MACE-MPA-0+D3(BJ) (machine-learned potential) run on ZrSnO4 (I41/amd), (001) surface, 6.9 Å film finished: surface formation energy = 1.73 J/m^2
HSE06@PBE run on trigonal silicon dicarbide (No. 164), (11-20) surface, slab thickness = 4.4 Å (remark: doubtful: the step to a band edge, which was taken from another method's bands, may not hold here) finished: theoretical direct band gap = 0.948 eV
SevenNet-0 (machine-learned potential) run on cubic cobalt monogermanide finished: ΔHf = -0.24 eV atom⁻¹
revTPSS run on monoclinic ordered Ge0.5Si0.5O2 (No. 5), P dopant on an O site (site 2 of 5), 1 out of 24 finished: total spin magnetic moment of the cell = 1 μ_B, highest spin magnetic moment among all atomic sites = 0.387 μ_B
DFT-PBEsol run on triclinic ordered In0.5Ga0.5AlSe3 (No. 1), neutral Se monovacancy (site 5 of 6), 30-atom cell, μi = μi(pure element) (remark: doubtful) finished: E_f = 3.45 eV
LAK run on tetragonal Zr2Fe (No. 140) finished: density of electronic states g(E) within roughly 0.4 eV on either side of the Fermi level = 0.906 states/eV per atom
DFT-PBEsol run on monoclinic Ti4Pt3NiSi8 (No. 6), neutral Si monovacancy (next to 4 Pt and 2 Ti), 32-atom cell, μi = μi(pure element) (remark: doubtful: it includes the strain energy of another functional's geometry) finished: E_f = 1.87 eV
DFT-PBEsol run on tetragonal ScYN2 (No. 123) finished: lattice constant a = 3.314 angstrom, length of lattice vector c = 4.672 angstrom, mass density = 5.239 g/cc, ⟨dNN⟩ = 2.336 angstrom, minimum distance between any two atoms = 2.336 angstrom